Simulation summary

When Ag1 Co1 Zr4 (P4/mcc) is calculated with r²SCAN, the resistivity–mean free path product along the worst axis is 24.9 ×10⁻¹⁶ Ω m².

We ran r²SCAN on Cu1 Ga5 Pd6 (P2/m) and found that its V/N is 14.2 A^3/atom.

When La3Rh7As4 (C2/m) is calculated with r²SCAN, the density of states at the Fermi level is 0.64 per eV per atom.

We ran r²SCAN on La1 N3 Ta1 (C2/m) and found that its conduction-band effective mass at 7° from the normal to the (001) plane is 2.4 m_e and its effective electron mass m*e (⊥ to that direction) is 0.95 m_e.

We ran r²SCAN on Cr1 Rb1 S3 V1 (P21/m) and found that its calculated VBM–CBM gap is 0.11 eV.

We ran r²SCAN on Cu5 Ge4 (C2) and found that its V/N is 14.7 A^3/atom.

We ran r²SCAN on H5 K1 Mg1 Na2 (Immm) and found that its energy above the convex hull is 24 meV atom⁻¹, its cohesive energy is 2.13 eV atom⁻¹ and its crystallographic density Dx is 1.52 g/cm3.

We ran r²SCAN on Ba1 Cu3 (P63/mmc) and found that its L* value is 77, its redness (a*) is 4, its b* value is 1 and its chroma in the CIE L*a*b* colour space is 4.